Simulation summary

When a surface Mo atom (bonded to 10 Mo, and to O of the adsorbate; 0.1 Å above the adsorbate-free surface's top heavy atom; one of 3 alike) beside intact adsorbed acetic acid on Mo(110) (clean surface) (coverage 0.89 per nm²) is calculated with r2SCAN+rVV10, the shortest Mo–Mo bond length is 2.63 angstrom, the longest Mo-Mo bond distance is 3.17 angstrom and the bond length between surface Mo and adsorbate O is 2.18 angstrom.

When an O atom (bonded to 2 In, 1 Ga and 1 Zn at 2.03 to 2.18 Å) in amorphous phase of In-Ga-Zn-O with 5:1:3 cation stoichiometry (defect-free, quenched sample 3) is calculated with r2SCAN with semicore states (remark: such values missed their lab check; a learned potential made the glass), the oxygen-17 quadrupolar coupling C_Q is -2.42 MHz.

When an interfacial Ge dangling bond (Si₂Ge back-bonds) at SiO2 on unstrained Si0.5Ge0.5(001) (0.9 Å into the Si0.5Ge0.5 from interface 1, total charge 0, reaction: Ge• + HF → Ge-F + H) is calculated with r2SCAN (remark: one path at one site in one model; the released atom ends up bonded, not free; the products have a lower arrangement; not checked against measurements), the relative energy of the final state (zero: separated neutral dangling bond and HF gas molecule) is 0.02 eV.

We ran HSE06 + Boltzmann transport with a constant relaxation time on ZrCo2Si2 in I4/mmm, #139 (r2SCAN structure) (remark: the same calculation in r2SCAN missed its lab check on Hall coefficients for a constant mean free path) and found that its 295 K ordinary Hall coeff. (low field, B along a, − for electrons, + for holes) is 1.44 ×10⁻¹⁰ m³/C, its low-field ordinary RH (295 K, H ∥ c) is 0.678 ×10⁻¹⁰ m³/C and its ordinary Hall coefficient R0 in the weak-field limit at 295 K, averaged over directions (negative for electron-like carriers) is 1.19 ×10⁻¹⁰ m³/C.

When gaseous Ir(MeCp)(chd) (chd: 1,3-cyclohexadiene) is calculated with PBE0-D3(BJ), the r_min(Ir–C) from the Ir center to the ligand is 2.104 angstrom, the longest Ir–C coordination bond length at the Ir centre is 2.251 angstrom, the net atomic charge of the central Ir (IAO analysis) is 0.76 e and the QTAIM charge on the central Ir atom is 0.54 e.

We ran r2SCAN on a regular Al-O bond near the interface of Al2O3 on Al0.25Ga0.75N(0001) (1.6 Å into the amorphous Al2O3 from interface 1, the Ga face, (0001), of Al0.25Ga0.75N against Al2O3, total charge 0, reaction: among the atoms of Al-O + HF, a step that breaks O-Al, Al-F, O-H and Al-F and forms O-H, O-Al, Al-F and Al-F) (remark: one path at one site in one model; not checked against measurements) and found that its initial-state energy on the reaction path, measured from the bare neutral site and isolated HF is -1.08 eV and its relative energy of the final state (zero: separated neutral site and HF gas molecule) is 1.09 eV.

We ran r2SCAN on ytterbium-doped wurtzite AlN (25% of cation sites) (stress-free, one quasi-random Al36Yb12N48 cell, uniform polarization reversal through the layered hexagonal structure) (remark: the same calculation in r2SCAN+rVV10 missed its lab check; real films switch at far lower fields) and found that its forward intrinsic coercive field (maximum-slope estimate from the switching path) is 25.6 MV/cm and its backward-switching intrinsic Ec, from the steepest gradient of the energy–polarization path is 23.7 MV/cm.

When the point defect Zr_Sc in cubic Sc2O3 (in its lowest form at each charge) is calculated with r2SCAN (remark: not checked against measurements), the minimum eigenvalue of the elastic dipole tensor P(q = +1), electron chemical potential at the VBM (positive for a defect that expands the host) is 2.0 eV, the median eigenvalue of Pij for q = +1 and EF = Ev (positive = lattice expansion) is 2.3 eV and the largest principal elastic dipole component, q = +1, Fermi level referenced to and set at the VBM (positive sign for lattice dilation) is 2.5 eV.

We ran r2SCAN+rVV10 on B-substituted Al0.67Sc0.33N in the layered hexagonal phase, kept flat, with B at 8.33% cation-site occupancy (clamped to the wurtzite phase's (0001) plane at +1% biaxial strain, one quasi-random Al28Sc16B4N48 cell) (remark: not checked against measurements) and found that its a-axis length is 3.278 angstrom and its c-axis lattice constant is 4.548 angstrom.

We ran rev-vdW-DF2 on CO2 on the (111) surface of rhodium (remark: this method missed its lab check) and found that its adsorption energy ΔE_ads (exothermic negative) is -0.17 eV and its formation energy referenced to gas-phase H2O, CH4 and H2 is 1.81 eV.

We ran HSE06 on r2SCAN geometries on an In atom (neighbours O at 2.02, 2.10, 2.11 and 2.12 Å; nearest metal Ga at 3.15 Å; 2.68 Å from the defect) at interstitial H (charge 0; as H on metal; nearest metals Zn at 1.7 Å, In at 2.1 Å, In at 2.7 Å, In at 3.1 Å and Ga at 3.3 Å) in a-InGaZnO4 (remark: a learned potential made the glass; the structure isn't a minimum in HSE06; this form is never the stable one in HSE06) and found that its Ns↑ − Ns↓ in the atom's PAW sphere is -0.003 electrons, its p component of the local spin magnetization in the PAW sphere is -0.004 electrons and its d component of the site-projected spin magnetisation (PAW sphere) is -0.001 electrons.

We ran r2SCAN+SOC + Boltzmann transport with a constant relaxation time on fcc Pb (r2SCAN structure) (remark: the same calculation in r2SCAN missed its lab check on Hall coefficients for a constant mean free path; the mean Hall coefficient's sign depends on the scattering that is assumed) and found that its initial slope dρ_H/dB of the ordinary Hall resistivity at 295 K (negative if electron-like) is -0.175 ×10⁻¹⁰ m³/C.